Simulation summary

| crystal | case | theory | C$_Q$(¹⁴N) [MHz] | net spin within the atom's Voronoi cell [electrons] |
|---|---|---|---|---|
| β-Si$_3$N$_4$ | Mg at the Si position, charge 0, spin 1, about Cs symmetry, nucleus: N with 2 Si at 1.73 Å and 1 Mg at 2.02 Å, 3.09 Å from the atom with the most spin | r2SCAN on HSE06 geometries | 2.87 | 0.518 |